Computed values

compound & symmetry & case & functional & remark & substitutional energy [eV] \\
\hline
Zr$_2$TiMo$_3$N$_6$ & P312 & S substituting for N, 1 in 18 & r²SCAN & doubtful: the cells may differ in a second way, such as a distortion that only some of them made, so their differences needn't come from the stated change & 1.18 \\